Calculated properties

* Mo(110)/a-SiO2/Mo(110) MIM stack with an additional O areal density of 1.8 nm⁻², IF2: PBEsol (remark: one small model of the interface; the same calculation in HSE06 failed its lab check on electron barriers) hole barrier from the Fermi level to the oxide's VBM 3.40 eV
* MgO in Fm-3m, interstitial H next to interstitial H, charge 0, C3v symmetry, local vibrational mode: the 4th highest of 4, mainly a rattling of the whole H2 molecule: r2SCAN (remark: the structure may be metastable in r2SCAN; the structure changed as it relaxed) isotope shift of the harmonic wavenumber (D in place of H at both of the defect's H) -219.8 cm-1, harmonic H/D wavenumber ratio (D in place of H at both of the defect's H) 1.247, isotope shift of the harmonic wavenumber (¹⁸O in place of ¹⁶O at a nearby O) -11.4 cm-1
* interstitial H defect in the near-interface region of a HfO2/SiO2/Si0.5Ge0.5(001) stack with the Si0.5Ge0.5 strained to match Si, 3.0 Å into the amorphous SiO2 from interface 2, the first interface of SiO2 with HfO2, bonded to 1 O at charge +1, bonded to 1 Si at charge -1: HISS (remark: one site in one model; shallow levels aren't counted) stable charge across the gap of Si0.5Ge0.5 -1 e
* SrGa2H2 in P-3m1, at the r2SCAN equilibrium geometry: HSE06 (remark: its Fermi surface is small, so slight doping could change this greatly) ballistic conductance per area (across the (0001) plane) 0.0242 ×10¹⁵ S/m², ballistic conductance per area (across the (10-10) plane) 0.0285 ×10¹⁵ S/m², ballistic conductance per area (across the (11-20) plane) 0.0283 ×10¹⁵ S/m², ballistic conductance per area (across the (10-11) plane) 0.0269 ×10¹⁵ S/m²
* hydroxylated α-Al2O3(0001) with 15.3 bridging OH/nm², reaction O-H* + TaCl5 → O-TaCl4* + HCl (first ligand exchange), 1.37 nm² simulation cell: transition-state theory on HSE06-D3(BJ)//r2SCAN+rVV10 (remark: r2SCAN+rVV10 missed its lab check on barriers; a lower path may exist) log10 of the rate constant of crossing the barrier in s⁻¹ (from an intermediate, 100 °C) 2.6, log10 of the rate constant of crossing the barrier in s⁻¹ (from an intermediate, 200 °C) 4.9, log10 of the rate constant of crossing the barrier in s⁻¹ (from an intermediate, 300 °C) 6.4, log10 of the rate constant of crossing the barrier in s⁻¹ (from an intermediate, 400 °C) 7.4
* amorphous AlOF, reaction Al* + F* + SiBr4(g) → AlBr* + SiFBr3(g) at a top Al atom (originally bonded to 4 F and 2 O), on a reconstructed surface, cell area 1.39 nm²: ωB97M-V//r2SCAN+rVV10 (remark: not checked against measurements; one site of one small amorphous model) reaction energy of the ligand's uptake -0.38 eV
* In-Ga-Zn oxide (amorphous, 2:2:1 metal atomic ratio), In atom (with a share of the trapped electrons; neighbours O at 2.08, 2.28, 2.32 and 2.46 Å; nearest metal Zn at 2.61 Å; 3.8 Å from the defect) at interstitial H (charge -1; as a hydroxyl; nearest metals Zn at 2.4 Å, In at 2.7 Å, In at 2.8 Å, Ga at 2.9 Å and In at 3.1 Å): r2SCAN (remark: not checked against measurements; a learned potential made the glass; metals trap two of the electrons, and in HSE06 such forms are almost never as stable as charge +1; without the cell's charged background, about 0.2 eV higher per unit of positive charge; with the core hole its sign may differ) initial-state In 1s binding-energy shift (relative to its element's mean in the defect-free film) 0.09 eV, initial-state In 1s binding-energy shift (relative to the same atom without the defect) -0.07 eV
* W in Im-3m, [001]-oriented step edge on the (110) face, one atomic layer in height, derived from (320) without reconstruction, steps separated by terraces of width 11.2 Å: PBEsol lowering of the step energy by relaxation (per period) 240 meV, number of missing neighbours per period (within 3.28 Å, beyond the terraces') 2, step period 3.16 Å, step height 2.23 Å
* α-Ga2O3, W_Ga defect: G0W0@r2SCAN + r2SCAN relaxation energies (remark: spin-orbit coupling matters here, and is left out; less sure for a partly filled d or f shell; the host's gap may be too narrow; not converged with the cell's size; not checked against measurements) transition level above valence band (+3/+2) 3.02 eV
* a-HfSiO4, reaction Si-O + H2O → Si-OH + H-O of one molecule with one Si-O bond, for a representative 1.61 Å bond between the Si under attack (bound to 4 O) and the leaving-group O (bound to 1 Si and 2 Hf, at 96° and 159° to the bond): transition-state theory on r2SCAN+rVV10 (remark: not checked against measurements; a learned potential made the glass; other bonds change too; the search is unsure in glasses with a metal; rough, as the saddle's unstable mode wasn't resolved; the attacked bond doesn't fully break; no tunnelling or back reaction) log10 of the rate per bond in s⁻¹ (in equilibrium with the gas at 1 bar, 400 °C) -4.9, log10 of the rate per bond in s⁻¹ (in equilibrium with the gas at 1 bar, 900 °C) -0.9
* a-GeS2, reaction Ge-S + HF → Ge-F + H-S of one molecule with one Ge-S bond, representative scissile bond of 2.27 Å, attacked Ge center 4-fold coordinated by S, departing S 2-fold by Ge with a bond angle of 82°: rev-vdW-DF2 on r2SCAN+rVV10 geometries (remark: not checked against measurements; a learned potential made the glass) energy of the molecule beside the bond before it reacts (relative to the free gas and the empty glass) -0.22 eV
* CuCl2(001) slab, top Cu atom (originally bonded to 4 Cl) carrying 1 C2H5 (the surface has 1 Cl fewer), in-plane supercell area: 1.67 nm2: r2SCAN+rVV10 (remark: a lower magnetic state may exist; a state may be metastable; an electron also moves, which the equation doesn't show; its electronic state is in doubt) Bader charge of the Cu atom 0.88 e, total Bader charge of the ligands 0.14 e, outward displacement of the Cu atom 0.28 Å, length of the Cu atom's shortest bond to the surface 2.19 Å, number of the Cu atom's remaining bonds to the surface 3
* reaction Mo(C6H6)* + O* → Mo(cyclo[CCHCHCHCHCH])* + OH* on Mo(111): harmonic transition-state theory on r2SCAN+rVV10//rev-vdW-DF2 (remark: the same calculation in rev-vdW-DF2 missed its lab check on barriers) log10 of the forward rate constant in s⁻¹ (200 °C, per site at unit coverages) 0.8, log10 of the forward rate constant in s⁻¹ (300 °C, per site at unit coverages) 2.8, log10 of the forward rate constant in s⁻¹ (400 °C, per site at unit coverages) 4.2, log10 of the backward rate constant in s⁻¹ (300 °C, per site at unit coverages) 6.0
* polar orthorhombic HfO2 (space group 29) with cation-site Mg at 3.12% and compensating O vacancies on 1.56% of the O sublattice, (111) film, -3% biaxial strain, Hf31MgO63 SQS cell, homogeneous polarization switching via Pbcm with O crossing the cation planes: r2SCAN+rVV10 (remark: not checked against measurements) switching barrier 136.4 meV per formula unit, energy of the reversed state relative to the start, with the dopants left in place 1.0 meV per formula unit, spontaneous polarization (half the charge switched along c) 65.2 μC/cm², spontaneous polarization (normal to the film) 39.4 μC/cm²
* gaseous Ge(SiH3)4: PBE0-D3(BJ) dipole moment 0.00 D, HOMO energy -7.87 eV, theoretical HOMO-LUMO gap 7.40 eV, zero-point energy 261.4 kJ/mol, standard entropy at 298 K 455 J/(mol K), harmonic wavenumber of the strongest infrared band 851 cm-1
* fluorine substituting for oxygen in amorphous indium gallium zinc oxide (In:Ga:Zn = 1:1:4), O site originally coordinated by three Zn at 1.91, 1.95 and 1.96 Å and one In at 2.18 Å: HSE06 (relaxed in HSE06) (remark: a learned potential made the glass; not checked against measurements; one site in one model; includes a lasting rearrangement of the glass) transition level below conduction band (+1/-1) -1.00 eV
* reaction Ru(CH2CHCH2)2(cod)(g) + 9 H2(g) → Ru(s) + 4 C2H4(g) + 6 CH4(g), cod: 1,5-cyclooctadiene: optB88-vdW//rev-vdW-DF2 (remark: this method missed its lab check, putting depositions too far uphill) electronic reaction energy -5.23 eV, reaction free energy with each gas at 1 bar (200 °C) -5.62 eV, reaction free energy with each gas at 1 bar (300 °C) -5.91 eV, reaction free energy with each gas at 1 bar (400 °C) -6.17 eV
* decomposition of adsorbed Ta(CH3C(CH2)(CH3)N) to an adsorbed Ta atom and adsorbed CH3C(CH2)(CH3)N on the Al-terminated (110) surface of Al3Ta: harmonic transition-state theory on optB88-vdW//rev-vdW-DF2 (remark: the same calculation in rev-vdW-DF2 missed its lab check on barriers; the surface itself rearranges) log10 of the forward rate constant in s⁻¹ (200 °C) -7.9, log10 of the forward rate constant in s⁻¹ (300 °C) -4.3, log10 of the forward rate constant in s⁻¹ (400 °C) -1.7, log10 of the backward rate constant in s⁻¹ (300 °C, per site at unit coverages) 4.6
* monoclinic HfO2 in P2_1/c, Mo_Hf defect, charge -3, spin 1/2, about C1 symmetry, nucleus: Hf with 7 O at 2.04 to 2.26 Å, 3.82 Å from the atom with the most spin: HSE06 (remark: this charge is never the stable one) net spin on the atom (in its Voronoi cell) 0.003 electrons, net d spin on the atom (in its PAW sphere) 0.003 electrons
* gaseous F3NO, name: trifluoramine oxide: ωB97M-V//ωB97X-D3(BJ) (remark: not checked against measurements; spin-contaminated) anion vertical detachment energy 5.44 eV
* Si, N_Si-Ge_Si pair, charge +1, C3v symmetry, local vibrational mode: the only one, 2-fold degenerate: r2SCAN (remark: may depend on the cell's size and k-points) share of the mode's kinetic energy (on the defect's N) 0.38, share of the mode's kinetic energy (on a Si 1.96 Å from the defect's N, the highest in share of 3 such) 0.05, share of the mode's kinetic energy (on a Si 1.96 Å from the defect's N, the 2nd highest in share of 3 such) 0.05, share of the mode's kinetic energy (on a Si 1.96 Å from the defect's N, the 3rd highest in share of 3 such) 0.04
* scission of surface-bound AlH(CH3)2 into surface-bound AlH(CH3) and CH3 on the Al/Rh termination of RhAl(110): RPBE//rev-vdW-DF2 (remark: only an estimate, as no saddle converged) energy of the transition state relative to the gas-phase reactant -1.31 eV
* β-Si3N4(0001) with 6.0 NH2 and 6.0 NH per nm², F atom (in F5W; bonded to W; F-W 1.92 Å) of the adsorbed product of the step N-H* + WF6 → N-WF5* + HF, coverage 0.67 per nm²: PBEsol ΔSCF on r2SCAN+rVV10 geometries (remark: its lab check passed, but had no case like this; the product may have lower forms; less sure, as electrons probably drifted into a level that the hole pulls down) core-level F 1s binding energy (from the vacuum level of the adsorbate-free surface, calibrated to one measured line) 687.30 eV
* amorphous SiO2 with 4.1 OH per nm², band of the umbrella of CH3 bonded to N (2 modes per cell) at the reacting site after the step O-H* + O-Hf(C5H5)(NMe2)2* → (O)2Hf(C5H5)(NMe2)* + HNMe2 (earlier: HfCp(NMe2)3 binds at O-H and loses NMe2 as HNMe2), 1.5 nm² cell: rev-vdW-DF2 (remark: not checked against measurements; one small patch, and a learned potential made the glass; the product may have lower forms) infrared intensity (per cell, field normal to the surface) 1.0 km/mol
* Pb2ZrTiO6 in R3m, Ru on Ti's site: r2SCAN Bader charge of the Ru atom (defect charge -2) 1.28 e
* gaseous FeCp(CO)2, name: dicarbonyl(cyclopentadienyl)iron: B2GP-PLYP-D3(BJ)//ωB97X-D3(BJ) (remark: not checked against measurements; the double hybrid and the other functionals disagree; spin-contaminated) vertical electron affinity 2.23 eV, adiabatic electron affinity 2.73 eV, anion vertical detachment energy 2.90 eV
* amorphous ternary oxide containing gallium and zinc in a mole ratio of 1 to 1, H atom (neighbours Zn at 1.78 Å (which has 3 O), Zn at 1.80 Å (3 O); nearest O at 2.45 and 2.48 Å; H at 1.52 Å) at an O vacancy holding two H (charge +1; as two H on metals; the missing O was bonded to 2 Ga and 1 Zn; nearest metals Ga at 2.0 Å, Zn at 2.0 Å, Ga at 2.4 Å, Zn at 3.1 Å and Ga at 3.2 Å): r2SCAN (remark: a learned potential made the glass; the structure isn't a minimum in HSE06; this form is never the stable one in HSE06) net s spin on the atom (in its PAW sphere) 0.118 electrons
* nickel-doped HfO2, monoclinic P21/c polymorph, 9.38% cation-site substitution, 4.69% of O sites vacant as compensation, cell and ions relaxed to zero stress, single Hf29Ni3O61 SQS cell: r2SCAN+rVV10 effective coordination number of Ni 5.1, mean bond length of Ni 2.057 Å, effective coordination number of Hf 6.5, mean bond length of Hf 2.113 Å, effective coordination number of O 3.4, mean bond length of O 2.112 Å
* aqueous cleavage of the Si-O bond of Si(OH)3-OCH3 (a cluster model of deposited SiO2) by OH⁻, extra explicit waters: 3, etchant: 1 M, mechanism: associative: ωB97M-V/SMD//B3LYP-D4 (remark: this method missed its lab check) electronic energy of the reactant complex relative to the separated reactants -91.9 kJ/mol, electronic energy of the first transition state relative to the separated reactants (Si-O forms) -41.1 kJ/mol, electronic energy of the intermediate relative to the separated reactants (adduct) -76.5 kJ/mol, electronic energy of the second transition state relative to the separated reactants (Si-O breaks) -46.0 kJ/mol, electronic energy of the product complex relative to the separated reactants -87.5 kJ/mol
* the gas-phase reaction Si(NMe2)3(hmds) → Si(NMe2)3 + hmds, hmds: bis(trimethylsilyl)amido: r2SCAN-D4//PBE0-D3(BJ) (remark: not checked against measurements) bond dissociation enthalpy at 298 K 434.0 kJ/mol
* GaAs, diffusion of interstitial B, path: the lowest for long-range travel, charge +1: HSE06 (remark: a rival form or path lies close; the same calculation in r2SCAN missed its lab check) migration volume (positive if pressure raises the barrier) 1.8 Å³, slope of the migration barrier with tensile biaxial strain in the (001) plane (minimum over orientations) -51 meV/%, slope of the migration barrier with tensile biaxial strain in the (001) plane (maximum over orientations) 74 meV/%, slope of the migration barrier with tensile strain under uniaxial stress along [110] (minimum over orientations) -66 meV/%, slope of the migration barrier with tensile strain under uniaxial stress along [110] (maximum over orientations) 52 meV/%
* Fe + Br system (two neutral atoms in free space), spin-polarized (unrestricted), lowest state found: scalar-relativistic Hartree-Fock (remark: unlike r2SCAN's) net number of unpaired spins (1.6 Å apart) 5, net number of unpaired spins (1.8 Å apart) 5, net number of unpaired spins (2 Å apart) 5